Simulation summary

HSEsol gives Ba3Al2As4 [Pnma] a magnetic moment of 0.00 μB per atom. r²SCAN gives Ba2Hf7O16 [R-3] a magnetic moment of 0.00 μB per atom. r²SCAN predicts that ordered TiGe0.75Si0.25 [P21/m] has a magnetic moment of 0.00 μB per atom. r²SCAN gives YNbSi [P4/nmm] a magnetic moment of 0.22 μB per atom. r²SCAN predicts that CsNb(PO4)2 [C2/m] has a magnetic moment of 0.00 μB per atom. r²SCAN predicts that Sr2Ga2TaSbO10 [P-1] has a magnetic moment of 0.00 μB per atom. r²SCAN predicts that Sc2SnI2 [R-3m] has a magnetic moment of 0.00 μB per atom. r2SCANh predicts that BaMg3TiN4 [Cm] has a magnetic moment of 0.00 μB per atom.